Calculations on TiHf2CN2 (I4mm) (lattice fixed to that of TiNb2CN2) with LDA (VWN) yield a density of states N(E) averaged over approximately EF ± 0.2 eV of 0.297 states/eV per atom.
Calculations on MgLaNi2As2 (P-3m1) with DFT-PBEsol yield a density of states N(E) averaged over approximately EF ± 0.2 eV of 0.505 states/eV per atom, a shear modulus (VRH average) of 56.57 GPa, a Young's modulus E in the Hill approximation of 145.4 GPa, an elastic constant C11 of 220.8 GPa, an elastic constant C12 of 77.57 GPa and an elastic constant C13 of 71.39 GPa.